Computed values

Q: What does LAK give for rock salt strontium sulfide [Fm3̄m] (+1% [001] uniaxial strain)?
A: The harmonic mean of the directional hole effective masses is 0.608 mₑ, the ΔE vs. the undeformed cell is 0.813 meV/atom and the σ_uniaxial (tensile > 0) is 1.099 GPa.

Q: What does SevenNet-0 (machine-learned potential) give for TaIrNiAl [P4mm] (remark: doubtful: it relaxed to a cell whose proportions differ from the given one's by over 8%)?
A: The formation energy from the elements is -0.64 eV atom⁻¹.

Q: What does PET-OMAD-S (machine-learned potential) give for thortveitite (scandium disilicate) [C2/m]?
A: The bulk modulus K is 164 GPa.

Q: What does MACE-MPA-0 (machine-learned potential) give for NiAs-type ScTe [P63/mmc] (+2.4% uniaxial strain along [0001], other dimensions held)?
A: The ΔE vs. the undeformed cell is 4.027 meV/atom and the σ_uniaxial (tensile > 0) is 1.938 GPa.